When GaMe3 adsorbed on bare 4H-SiC(11-20) (coverage 0.93 per nm², reacted: split into GaC2H6 (on C) and CH3 (on Si), 1 Ga-C bond opened) is calculated with HSE06-D3//r2SCAN+rVV10 (remark: the same calculation in r2SCAN+rVV10 missed its lab check; other products may be lower), the reactive adsorption energy E_ads vs. gas-phase adsorbate (more negative = stronger binding) is -3.58 eV. When InAs in F-43m (under a constant hydrostatic pressure of 8 GPa, in tension along [100], other stresses relaxed, stress and strain counted from the hydrostatic state) is calculated with r2SCAN (remark: past the first instability in r2SCAN), the relative change in volume ΔV/V_0 under 32.5% tensile strain is 4.5 %.